With r2SCAN meta-GGA, we obtain for monoclinic KZr₂PbO₆ (C2/c) a density of states within about 0.4 eV of the Fermi level of 0.216 states/eV per atom.

With DFT (PBEsol), we obtain for tetragonal TiVO₄ (I4₁md) (+2% uniaxial deformation along [100], cell otherwise fixed) a density of states within about 0.4 eV of the Fermi level of 0.337 states/eV per atom, a spin polarisation near the Fermi level of 80.10 %, a largest spin moment on one atom of 1.019 μB, an energy relative to the unstrained cell of 4.731 meV/atom and a uniaxial stress, positive in tension of 7.765 GPa.

Calculations on monoclinic SnCd₇Se₄Te₄ (Pm) (fixed SnGe₇Se₄Te₄ cell) with rev-vdW-DF2 yield a density of states within about 0.4 eV of the Fermi level of 0.198 states/eV per atom.

Calculations on monoclinic NbV₇B₈ (C2) with LAK yield a density of states within about 0.4 eV of the Fermi level of 0.332 states/eV per atom.